Crystal & Space group & Case & Theory & Median lifetime of heat-carrying phonons along the direction of lowest thermal conductivity [ps] \\
\hline
rubidium metavanadate & Pbcm & evaluated at temperature T = 300 K & DFT (r2SCAN) & 1.7 \\